Computed values

1. Ga₂Al in P4/mmm: DFT (PBEsol) calculated band gap Eg 0.0 eV
2. BaY2O4 in Fd-3m, +0.75% biaxial strain in the (110) plane: PET-OMAD-S (machine-learned potential) average volume per atom 17 Å³/atom
3. Zn₄Mg₂Se₄TeS in Cm: PET-MAD-S 1.6 (machine-learned potential) bulk modulus 54 GPa
4. In₃BP₄ in Pmm2, constrained to the Ga₃BP₄ lattice: DFT (PBEsol) density of states within about 0.2 eV of the Fermi energy 0.054 states/eV per atom
5. FrCs₃At₄ in Im3̄m: DFT (PBEsol) longitudinal sound velocity vl (polycrystalline) 1.873 km s⁻¹, transverse acoustic velocity vT in polycrystalline form 1.085 km s⁻¹, Debye characteristic temperature from elastic data 97.58 K
6. Sr₂Ca₂Bi₂S in I4/mmm, -4.5% uniaxial deformation along [001]: HSE06 hybrid DFT calculated band gap Eg 1.0 eV
7. BaMg₃La₂ in P4/mmm, -1.5% uniaxial deformation along [110]: r2SCAN+D3(BJ)-ATM+SOC average volume per atom 34 Å³/atom
8. Mo2IrRh in P4/mmm, +2.4% biaxial strain in the (001) plane: HSE06 hybrid DFT calculated band gap Eg 0.0 eV
9. In₄TeN₃ in Pm3̄m: WC density of states within about 0.4 eV of the Fermi energy 0.144 states/eV per atom
10. Ti2HfSn in Cmcm: DFT (PBEsol) Debye characteristic temperature from elastic data 334.4 K
11. CsCa₄As₃ in P4/mmm: DFT-LDA (remark: doubtful: it includes the strain energy of another functional's geometry) formation energy per atom -0.9 eV per atom
12. Cd₄SnTe₅ in R3m: AM05 effective mass of electrons 0.15 m0
13. ZnSiN2 in P3m1, -0.75% uniaxial strain along [11-20]: DFT (PBEsol) (remark: without LO-TO splitting) highest optical phonon frequency at Γ 1008 1/cm
14. InGa2P2As in I-4m2: PET-MAD-S 1.6 (machine-learned potential) formation energy per atom -0.4 eV per atom
15. Mg3Ca in P63/mmc: HSE06 hybrid DFT density of states within about 0.2 eV of the Fermi energy 0.505 states/eV per atom
16. Pd2AuIn in P4/mmm: PET-OMat-S (machine-learned potential) wavenumber of the lowest-lying optical phonon at the Brillouin zone centre (negative if imaginary) 90.89 1/cm